An In atom (bonded to 4 O and 1 H; to 5 O without the defect; 1.96 Å from the defect) at an O vacancy holding one H (charge +1; as H on metal; the missing O was bonded to 3 In; nearest metals In at 2.0 Å, In at 2.1 Å, In at 2.5 Å, Ga at 3.2 Å and In at 3.5 Å) in amorphous indium gallium oxide with an atomic In:Ga ratio of 1:1 was studied in DFT (r2SCAN) (remark: not checked against measurements; a learned potential made the glass; without the cell's charged background, about 0.2 eV higher per unit of positive charge; with the core hole its sign may differ), where its In 1s binding energy shift in the initial-state approximation, relative to the In mean in the pristine film equals 0.59 eV and its In 1s BE shift (initial state only, same atom, defective minus pristine) equals 0.57 eV. Within DFT (r2SCAN), an In atom (bonded to 6 O; 3.79 Å from the defect) at an O vacancy holding two H (charge 0; as two H on metals; the missing O was bonded to 3 In; nearest metals In at 2.0 Å, In at 2.1 Å, In at 2.3 Å, In at 2.8 Å and In at 3.3 Å) in amorphous In-Zn oxide (In:Zn = 5:1) (remark: not checked against measurements; a learned potential made the glass; with the core hole its sign may differ) is found to have an In 1s binding energy shift in the initial-state approximation, relative to the In mean in the pristine film of -0.02 eV and an In 1s BE shift (initial state only, same atom, defective minus pristine) of -0.14 eV. An In atom (with a share of the trapped electrons; neighbours O at 2.10, 2.11, 2.21 and 2.32 Å; nearest metal In at 2.96 Å; 1.51 Å from the defect) at an O vacancy (charge 0; the missing O was bonded to 3 In; nearest metals In at 1.5 Å, In at 2.0 Å, In at 2.3 Å, In at 3.4 Å and In at 3.6 Å) in amorphous In2O3 was studied in DFT (r2SCAN) (remark: not checked against measurements; a learned potential made the glass; it may ionize in a larger cell; with the core hole its sign may differ), where its In 1s binding energy shift in the initial-state approximation, relative to the In mean in the pristine film equals 0.28 eV and its In 1s BE shift (initial state only, same atom, defective minus pristine) equals 0.61 eV. An In atom (bonded to 6 O; 3.63 Å from the defect) at an O vacancy holding one H (charge -1; as H on metal; the missing O was bonded to 1 In, 1 Ga and 2 Zn; nearest metals Ga at 1.7 Å, Zn at 1.9 Å, In at 2.4 Å, Zn at 2.5 Å and Ga at 3.5 Å) in amorphous InGaZnO4 (cooled at 3 K/ps) was studied in DFT (r2SCAN) (remark: not checked against measurements; a learned potential made the glass; it may ionize in a larger cell; metals trap two of the electrons, and in HSE06 such forms are almost never as stable as charge +1; without the cell's charged background, about 0.2 eV higher per unit of positive charge; with the core hole its sign may differ), where its In 1s binding energy shift in the initial-state approximation, relative to the In mean in the pristine film equals -0.44 eV and its In 1s BE shift (initial state only, same atom, defective minus pristine) equals -0.06 eV. An In atom (bonded to 5 O; 3.64 Å from the defect) at interstitial H (charge -1; as a hydroxyl; nearest metals In at 2.7 Å, In at 2.7 Å, In at 3.0 Å, In at 3.3 Å and In at 3.5 Å) in amorphous In-Ga-Zn-O (In:Ga:Zn = 3:1:1) was studied in DFT (r2SCAN) (remark: not checked against measurements; a learned potential made the glass; it may ionize in a larger cell; metals trap two of the electrons, and in HSE06 such forms are almost never as stable as charge +1; without the cell's charged background, about 0.2 eV higher per unit of positive charge; with the core hole its sign may differ), where its In 1s binding energy shift in the initial-state approximation, relative to the In mean in the pristine film equals 0.20 eV and its In 1s BE shift (initial state only, same atom, defective minus pristine) equals 0.00 eV. An In atom (bonded to 6 O; 2.57 Å from the defect) at interstitial H (charge +1; as a hydroxyl; nearest metals Ga at 2.4 Å, In at 2.6 Å, In at 2.6 Å, In at 2.9 Å and Ga at 3.2 Å) in amorphous In-Ga-Zn oxide (In:Ga:Zn = 4:1:1) was studied in DFT (r2SCAN) (remark: not checked against measurements; a learned potential made the glass; without the cell's charged background, about 0.2 eV higher per unit of positive charge; with the core hole its sign may differ), where its In 1s binding energy shift in the initial-state approximation, relative to the In mean in the pristine film equals -0.05 eV and its In 1s BE shift (initial state only, same atom, defective minus pristine) equals 0.11 eV. An In atom (bonded to 5 O; to 6 O without the defect; 3.83 Å from the defect) at interstitial H (charge -1; as H on metal; nearest metals In at 1.9 Å, In at 2.0 Å, Ga at 2.8 Å, Ga at 3.2 Å and In at 3.4 Å) in amorphous indium gallium oxide with an atomic In:Ga ratio of 3:1 was studied in DFT (r2SCAN) (remark: not checked against measurements; a learned potential made the glass; usually not the lowest form at this charge; without the cell's charged background, about 0.2 eV higher per unit of positive charge; with the core hole its sign may differ), where its In 1s binding energy shift in the initial-state approximation, relative to the In mean in the pristine film equals 0.20 eV and its In 1s BE shift (initial state only, same atom, defective minus pristine) equals -0.02 eV. Within DFT (r2SCAN), an In atom (bonded to 5 O and 1 H; to 6 O without the defect; 1.93 Å from the defect) at an O vacancy holding one H (charge +1; as H on metal; the missing O was bonded to 1 In and 3 Zn; nearest metals Zn at 1.8 Å, In at 2.1 Å, Zn at 2.4 Å, Zn at 2.4 Å and In at 3.6 Å) in amorphous In-Ga-Zn oxide (In:Ga:Zn = 5:1:6) (remark: not checked against measurements; a learned potential made the glass; without the cell's charged background, about 0.2 eV higher per unit of positive charge; with the core hole its sign may differ) is found to have an In 1s binding energy shift in the initial-state approximation, relative to the In mean in the pristine film of -0.03 eV and an In 1s BE shift (initial state only, same atom, defective minus pristine) of 0.38 eV. Within DFT (r2SCAN), an In atom (bonded to 5 O; to 6 O without the defect; 2.45 Å from the defect) at an O vacancy (charge +2; the missing O was bonded to 4 In; nearest metals In at 2.0 Å, In at 2.3 Å, In at 2.4 Å, In at 2.4 Å and Ga at 3.3 Å) in amorphous In-Ga-Zn-O (In:Ga:Zn = 3:1:2) (remark: not checked against measurements; a learned potential made the glass; includes a lasting rearrangement of the glass; without the cell's charged background, about 0.2 eV higher per unit of positive charge; with the core hole its sign may differ) is found to have an In 1s binding energy shift in the initial-state approximation, relative to the In mean in the pristine film of 0.54 eV and an In 1s BE shift (initial state only, same atom, defective minus pristine) of 0.32 eV. An In atom (bonded to 6 O; 2.94 Å from the defect) at interstitial H (charge +1; as a hydroxyl; nearest metals Zn at 2.4 Å, Zn at 2.5 Å, In at 2.6 Å, In at 2.7 Å and In at 2.9 Å) in amorphous indium zinc oxide with an atomic In:Zn ratio of 2:1 was studied in DFT (r2SCAN) (remark: not checked against measurements; a learned potential made the glass; without the cell's charged background, about 0.2 eV higher per unit of positive charge; with the core hole its sign may differ), where its In 1s binding energy shift in the initial-state approximation, relative to the In mean in the pristine film equals -0.29 eV and its In 1s BE shift (initial state only, same atom, defective minus pristine) equals 0.11 eV. Within DFT (r2SCAN), an In atom (bonded to 5 O; to 4 O without the defect; 3.53 Å from the defect) at an O vacancy holding one H (charge +1; as H on metal; the missing O was bonded to 3 In and 1 Zn; nearest metals Zn at 1.9 Å, In at 2.2 Å, In at 2.4 Å, In at 2.6 Å and In at 3.5 Å) in amorphous In-Ga-Zn-O (In:Ga:Zn = 2:1:1) (remark: not checked against measurements; a learned potential made the glass; without the cell's charged background, about 0.2 eV higher per unit of positive charge; with the core hole its sign may differ) is found to have an In 1s binding energy shift in the initial-state approximation, relative to the In mean in the pristine film of 0.05 eV and an In 1s BE shift (initial state only, same atom, defective minus pristine) of 0.13 eV. An In atom (bonded to 5 O; 2.86 Å from the defect) at interstitial H (charge +1; as a hydroxyl; nearest metals Zn at 2.4 Å, In at 2.5 Å, Zn at 2.6 Å, In at 2.6 Å and In at 2.7 Å) in amorphous In-Zn oxide (In:Zn = 1:1) was studied in DFT (r2SCAN) (remark: not checked against measurements; a learned potential made the glass; without the cell's charged background, about 0.2 eV higher per unit of positive charge; with the core hole its sign may differ), where its In 1s binding energy shift in the initial-state approximation, relative to the In mean in the pristine film equals -0.25 eV and its In 1s BE shift (initial state only, same atom, defective minus pristine) equals -0.06 eV. An In atom (bonded to 6 O; 2.72 Å from the defect) at interstitial H (charge +1; as a hydroxyl; nearest metals Zn at 2.5 Å, Zn at 2.5 Å, In at 2.7 Å, In at 2.9 Å and Zn at 3.1 Å) in amorphous indium zinc oxide with an atomic In:Zn ratio of 1:2 was studied in DFT (r2SCAN) (remark: not checked against measurements; a learned potential made the glass; includes a lasting rearrangement of the glass; without the cell's charged background, about 0.2 eV higher per unit of positive charge; with the core hole its sign may differ), where its In 1s binding energy shift in the initial-state approximation, relative to the In mean in the pristine film equals 0.27 eV and its In 1s BE shift (initial state only, same atom, defective minus pristine) equals 0.17 eV. An In atom (neighbours O at 2.06, 2.08, 2.09, 2.09 and 2.38 Å; nearest metal In at 3.11 Å; 2.36 Å from the defect) at an O vacancy (charge +2; the missing O was bonded to 4 In; nearest metals In at 2.1 Å, In at 2.4 Å, In at 2.6 Å, In at 2.6 Å and Zn at 3.4 Å) in amorphous In-Ga-Zn-O (In:Ga:Zn = 10:1:1) was studied in DFT (r2SCAN) (remark: not checked against measurements; a learned potential made the glass; without the cell's charged background, about 0.2 eV higher per unit of positive charge; with the core hole its sign may differ), where its In 1s binding energy shift in the initial-state approximation, relative to the In mean in the pristine film equals 0.29 eV and its In 1s BE shift (initial state only, same atom, defective minus pristine) equals 0.49 eV. Within DFT (r2SCAN), an In atom (bonded to 5 O; 3.85 Å from the defect) at an O vacancy (charge +2; the missing O was bonded to 4 Ga; nearest metals Ga at 2.1 Å, Ga at 2.1 Å, Ga at 2.1 Å, Ga at 2.2 Å and Ga at 3.3 Å) in amorphous indium gallium oxide with an atomic In:Ga ratio of 1:2 (remark: not checked against measurements; a learned potential made the glass; without the cell's charged background, about 0.2 eV higher per unit of positive charge; with the core hole its sign may differ) is found to have an In 1s binding energy shift in the initial-state approximation, relative to the In mean in the pristine film of -0.22 eV and an In 1s BE shift (initial state only, same atom, defective minus pristine) of -0.18 eV. Within DFT (r2SCAN), an In atom (bonded to 5 O; 3.84 Å from the defect) at an O vacancy holding two H (charge +2; as one H on metal and a hydroxyl; the missing O was bonded to 2 In and 2 Zn; nearest metals In at 2.2 Å, In at 2.6 Å, Zn at 2.7 Å, Zn at 3.0 Å and In at 3.8 Å) in amorphous In-Ga-Zn-O (In:Ga:Zn = 2:1:2) (remark: not checked against measurements; a learned potential made the glass; the structure isn't a minimum in HSE06; without the cell's charged background, about 0.2 eV higher per unit of positive charge; with the core hole its sign may differ) is found to have an In 1s binding energy shift in the initial-state approximation, relative to the In mean in the pristine film of -0.11 eV and an In 1s BE shift (initial state only, same atom, defective minus pristine) of 0.15 eV. An In atom (with a share of the trapped electrons; neighbours O at 2.09, 2.19, 2.26 and 2.32 Å; nearest metal Ga at 2.65 Å; 1.73 Å from the defect) at an O vacancy (charge 0; the missing O was bonded to 1 In and 2 Ga; nearest metals Ga at 1.5 Å, In at 1.7 Å, Ga at 2.9 Å, In at 3.0 Å and Zn at 3.2 Å) in amorphous In-Ga-Zn-O (In:Ga:Zn = 4:2:3) was studied in DFT (r2SCAN) (remark: not checked against measurements; a learned potential made the glass; with the core hole its sign may differ), where its In 1s binding energy shift in the initial-state approximation, relative to the In mean in the pristine film equals 0.11 eV and its In 1s BE shift (initial state only, same atom, defective minus pristine) equals 0.04 eV. An In atom (bonded to 5 O; 2.23 Å from the defect) at an O vacancy (charge 0; the missing O was bonded to 2 In and 1 Ga; nearest metals Ga at 1.6 Å, In at 1.7 Å, In at 2.2 Å, Zn at 2.7 Å and Ga at 2.7 Å) in amorphous In-Ga-Zn-O (In:Ga:Zn = 1:3:2) was studied in DFT (r2SCAN) (remark: not checked against measurements; a learned potential made the glass; with the core hole its sign may differ), where its In 1s binding energy shift in the initial-state approximation, relative to the In mean in the pristine film equals 0.47 eV and its In 1s BE shift (initial state only, same atom, defective minus pristine) equals 0.37 eV.